WC run on Hf2TiC2 (space group R-3m) finished: density of states within about 0.2 eV of the Fermi level = 0.413 states/eV per atom
r²SCAN+D3(BJ)-ATM run on α-Sr2VO4 (space group I4/mmm), +2.4% biaxial (100) strain at constant perpendicular cell length finished: density of states within about 0.2 eV of the Fermi level = 0.298 states/eV per atom, spin polarisation near the Fermi level = 98.87 %, largest spin moment on one atom = 0.867 μB, energy relative to the unstrained cell = 15.13 meV/atom, mean in-plane stress, positive in tension = 7.201 GPa
BLYP run on Ga4Sn (space group C2/m) finished: density of states within about 0.2 eV of the Fermi level = 0.413 states/eV per atom
DFT (r2SCAN) run on Nb2VMn3 (space group P4/mmm), +1% biaxial strain in the (110) plane finished: density of states within about 0.2 eV of the Fermi level = 0.294 states/eV per atom, energy relative to the unstrained cell = 3.197 meV/atom, mean in-plane stress, positive in tension = 3.775 GPa
TM run on Zn2Sc2Zr (space group I4/mmm) finished: density of states within about 0.2 eV of the Fermi level = 0.864 states/eV per atom
DFT (PBEsol) run on LaGeAl3 (space group I4mm) finished: density of states within about 0.2 eV of the Fermi level = 0.368 states/eV per atom, shear modulus (Hill average) = 25.86 GPa, Young's modulus (Hill average) = 69.66 GPa, elastic constant C11 = 103.4 GPa, elastic constant C12 = 60.43 GPa, elastic constant C13 = 57.79 GPa
WC run on Hf5GaN4 (space group I4/m), at 6 GPa finished: density of states within about 0.2 eV of the Fermi level = 0.305 states/eV per atom
DFT (LDA) run on ZrSn2Te6 (space group P-31m) finished: density of states within about 0.2 eV of the Fermi level = 0.821 states/eV per atom
mBEEF run on TaNbMoRh (space group F-43m) finished: density of states within about 0.2 eV of the Fermi level = 0.946 states/eV per atom, mean Fermi velocity = 3.633 10⁵ m/s
rev-vdW-DF2 run on Ti2Cu3 (space group C2/m), constrained to the Ti2Pd3 lattice finished: density of states within about 0.2 eV of the Fermi level = 1.242 states/eV per atom
DFT (r2SCAN) run on TaIrPtNi (space group Pmmm) finished: density of states within about 0.2 eV of the Fermi level = 0.253 states/eV per atom, mean Fermi velocity = 4.004 10⁵ m/s
DFT (PBEsol) run on Ca3Al (space group P-6m2) finished: density of states within about 0.2 eV of the Fermi level = 1.171 states/eV per atom, mean Fermi velocity = 2.692 10⁵ m/s, Drude plasma energy (mean over directions) = 3.720 eV, Drude plasma energy (in the basal plane) = 3.981 eV, Drude plasma energy (along c) = 3.134 eV, resistivity times mean free path, ρλ (mean over directions) = 16.07 10⁻¹⁶ Ω m²
r²SCAN+SOC run on MgSm2Y (space group P4mm) finished: density of states within about 0.2 eV of the Fermi level = 2.434 states/eV per atom, largest spin moment on one atom = 5.676 μB, largest orbital moment on one atom, in size = 0.732 μB
DFT (r2SCAN) run on CoNi2Al (space group R-3m), on the lattice of CoNi2Cu finished: density of states within about 0.2 eV of the Fermi level = 0.767 states/eV per atom, mean Fermi velocity = 3.600 10⁵ m/s, spin polarisation near the Fermi level = -60.16 %, largest spin moment on one atom = 1.960 μB
DFT (r2SCAN) run on CaAuAs (space group P-62m) finished: density of states within about 0.2 eV of the Fermi level = 0.053 states/eV per atom
hybrid DFT (HSE06) run on Nb6InSn (space group Pm-3), -2% uniaxial strain along [001] finished: density of states within about 0.2 eV of the Fermi level = 1.010 states/eV per atom
AM05 run on Cu3O (space group P-31m), under 3 GPa pressure finished: density of states within about 0.2 eV of the Fermi level = 0.233 states/eV per atom
DFT (PBEsol) run on K3AgTe (space group P63/m) (remark: doubtful) finished: density of states within about 0.2 eV of the Fermi level = 0.398 states/eV per atom
r²SCAN+rVV10 run on TaWSe2Te2 (space group P3m1), (0001) biaxial strain, ε = -1% finished: density of states within about 0.2 eV of the Fermi level = 0.474 states/eV per atom, energy relative to the unstrained cell = 2.872 meV/atom, mean in-plane stress, positive in tension = -1.905 GPa
BEEF-vdW run on LaCoO3 (lanthanum cobalt oxide) (space group Imma) finished: density of states within about 0.2 eV of the Fermi level = 0.298 states/eV per atom
DFT (PBEsol) run on Hf3C2N (space group P-3m1) finished: density of states within about 0.2 eV of the Fermi level = 0.160 states/eV per atom, shear modulus (Hill average) = 200.8 GPa, Young's modulus (Hill average) = 478.5 GPa, elastic constant C12 = 123.6 GPa, elastic constant C13 = 131.8 GPa, elastic constant C33 = 503.9 GPa
vdW-DF-C09 run on LaRu2BGe2 (space group P4/mmm) (remark: doubtful: the average over energy may be far from the value at the Fermi level itself, and can even change the other way) finished: density of states within about 0.2 eV of the Fermi level = 0.489 states/eV per atom
DFT (r2SCAN) run on MnPtNi2 (space group P4/mmm) finished: density of states within about 0.2 eV of the Fermi level = 0.511 states/eV per atom, mean Fermi velocity = 4.850 10⁵ m/s, spin polarisation near the Fermi level = -15.44 %, largest spin moment on one atom = 3.798 μB
MN15-L run on L12 TiCo3 (space group Pm-3m) (remark: doubtful) finished: density of states within about 0.2 eV of the Fermi level = 0.825 states/eV per atom, mean Fermi velocity = 2.938 10⁵ m/s, spin polarisation near the Fermi level = -88.19 %, largest spin moment on one atom = 1.493 μB